crystal; system; functional; remark; pristine-wall migration barrier for the same area of wall [eV]
W in place of Zr at the 180° domain wall on (010) in polar orthorhombic (Pca21) ZrO2; with the tetragonal pattern reversed and the polar layers in register, which is locally Pbca, charge +2, defect at (0, 0, 0) of the non-polar parent's cell, one defect per 54 Å² of wall, wall moving with oxygen crossing the cation plane; HSE06 on r2SCAN+rVV10 geometries; not checked against measurements; 0.768
Fe-on-Ti substitution at the (101) wall between head-to-tail 90° domains in tetragonal PbTiO3; net defect charge -1, site x = 0.5, y = 0.5, z = 0.5 in the nonpolar parent's cell, 89 Å² of domain boundary per defect; r2SCAN on r2SCAN+rVV10 geometries; "not checked against measurements; a lower bound"; 0.047
O vacancy at the 180° domain wall on (100) in polar orthorhombic (Pca2₁) HfO2; with the tetragonal pattern reversed and the polar layers in register, charge +2, defect at (0.25, 0.75, 0.25) of the non-polar parent's cell, 3-fold O site, one defect per 51 Å² of wall, wall moving with oxygen crossing the cation plane; HSE06 on r2SCAN+rVV10 geometries; not checked against measurements; 0.097
Mg on the Al site at the 180° domain boundary on the (10-10) plane in wurtzite AlN; zigzag IDB*, ε_xx = ε_yy = -2% with z along the polar axis, charge q = -1, 1 defect per 92 Å² of domain wall, wall displaced as a flat plane; PBEsol on r2SCAN+rVV10 geometries; not checked against measurements; 3.561
O vacancy at the 180° domain wall on (010) in polar orthorhombic (Pca2₁) Hf0.5Zr0.5O2; with the tetragonal pattern reversed and the polar layers in register, which is locally Pbca, cations ordered in planes that alternate along c, at +1% biaxial strain across the polar axis, charge +2, defect at (0.25, 0.25, 0.25) of the non-polar parent's cell, 4-fold O site, one defect per 53 Å² of wall, wall moving with oxygen crossing the cation plane; PBEsol on r2SCAN+rVV10 geometries; not checked against measurements; 0.762
Ca on the Ga site at the 180° domain boundary on the (10-10) plane in wurtzite GaN; inversion boundary IDB* with zigzag structure, defect with q = -1, periodic wall area 99 Å² per defect, wall moved without bending; LDA on r2SCAN+rVV10 geometries; not checked against measurements; 3.459
Sc in place of Hf paired with a vacancy of O at the 180° domain wall on (010) in polar orthorhombic (Pca21) Hf0.5Zr0.5O2; with the tetragonal pattern reversed and the polar layers in register, which is locally Pbca, cations ordered in planes that alternate along c, charge +1, defect at (0, 0, 0) and (0.25, -0.25, 0.25) of the non-polar parent's cell, 3-fold O site, one defect per 53 Å² of wall, wall moving with oxygen crossing the cation plane; r2SCAN on r2SCAN+rVV10 geometries; not checked against measurements; 0.774
Al-site vacancy defect within a 180° ferroelectric domain wall lying in the (10-10) plane of wurtzite AlN; inversion boundary IDB* with zigzag structure, defect with q = -3, periodic wall area 185 Å² per defect, wall moved without bending; r2SCAN+rVV10; not checked against measurements; 6.034